## Ta at the Σ13 (510) symmetric tilt grain boundary about [001] in bcc Mo, optimal segregation site, A = 0.76 nm² per solute atom
r²SCAN results
smallest Ta-Mo spacing around the Ta solute: 2.93 Å
QTAIM charge of the Ta solute: 0.69 e
Voronoi volume of the Ta solute: 19.3 Å^3